Simulation summary

[HSE] diamond cubic Si (space group Fd-3m), Au on Si's site next to interstitial F, in its lowest form at each charge (remark: the spin is unsure; it may have changed its form): transition level above the valence band top at -2% biaxial strain in the (001) plane in the most favourable orientation (0/-1) = 0.789 eV, transition level above the valence band top at +2% biaxial strain in the (001) plane in the most favourable orientation (0/-1) = 0.765 eV
[HSE] C (space group Fd-3m), H_i–S_C, minimum-energy configuration at every charge state (remark: a charge isn't stable at this strain): transition level above the valence band top at -2% biaxial strain in the (001) plane in the most favourable orientation (0/-1) = 5.157 eV, transition level above the valence band top at +2% biaxial strain in the (001) plane in the most favourable orientation (0/-1) = 4.841 eV
[HSE] zinc-blende GaAs (space group F-43m), Mg_Ga–Ga_As, minimum-energy configuration at every charge state (remark: a charge isn't stable at this strain): transition level above the valence band top at -2% biaxial strain in the (001) plane in the most favourable orientation (+3/0) = -0.112 eV, transition level above the valence band top at +2% biaxial strain in the (001) plane in the most favourable orientation (+3/0) = -0.085 eV, transition level above the valence band top at -1% strain under uniaxial stress along [110] in the most favourable orientation (+3/0) = -0.049 eV, transition level above the valence band top at +1% strain under uniaxial stress along [110] in the most favourable orientation (+3/0) = -0.010 eV